| Compound | Symmetry | Case | Functional | Remark | Result |
|---|---|---|---|---|---|
| bixbyite Y$_2$O$_3$ | - | manganese-for-yttrium substitution, on the Y site with 6 O neighbours at a mean 2.28 Å, net spin 4 μB at charge 0 and 5 μB at charge -1 | HSE | such values missed their lab check | emission bandwidth at 0 K for electron capture by a center of charge 0 0.68 eV |
| wurtzite AlN | P6$_3$mc | antimony-for-nitrogen substitution, net spin 0 μB at charge +4 and 1 μB at charge +3, in a metastable form at charge +3 | DD-r2SCAN | one charge is never the lowest (negative U); the spin is unsure; a lower electronic state was found; an unsure charge correction; such values missed their lab check | emission bandwidth at 0 K for electron capture by a center of charge +4 0.53 eV |
| diamond cubic Si | Fd-3m | C on Si's site next to C on Si's site, net spin 1 μB at charge -1 and 0 μB at charge -2 | r²SCAN | the pair isn't bound at some charges; such values missed their lab check | photoluminescence linewidth at 0 K for recombination of a valence-band hole with the defect in charge state -2 0.12 eV |
| β-Si3N4 | P63/m | P on Si's site next to P on Si's site, net spin 1 μB at charge +1 and 0 μB at charge 0, in a metastable form at charge +1 | HSE | it has rearranged away from the named sites; one charge is never the lowest (negative U); such values missed their lab check | emission bandwidth at 0 K for electron capture by a center of charge +1 0.72 eV |